First-principles data

r2SCAN+SOC run on YFe₂Co₉ (space group P4/mbm) finished: MAE per unit volume = -0.57 MJ/m³, magnetic anisotropy energy (MAE) = -0.048 meV per magnetic atom, magnetic polarization J (spin only) = 1.65 T
r2SCAN+rVV10 run on Na₃BiPu₂Se₆ (space group C2/m) finished: EFG tensor eigenvalue Vzz for Bi = -7.05 ×10²¹ V/m², η of the EFG at Bi = 0.07, magnitude of e²qQ/h at the Bi site = 71.9 MHz, highest-frequency Bi NQR line = 12.0 MHz